Computed values

ScTaO4 (P-4m2), at 7.5 GPa; DFT (PBEsol); ΔV/V$_{0}$ -3.501 %
Pb2HfZrO6 (P4/mmm), at 9 GPa; DFT (PBEsol); ΔV/V$_{0}$ -4.526 %
KLiNb2O6 (R32), at 16 GPa; DFT (PBEsol); ΔV/V$_{0}$ -9.231 %
Al$_{8}$AsP$_{3}$Sb$_{4}$ (R3m), at 4.5 GPa; DFT (PBEsol); ΔV/V$_{0}$ -5.962 %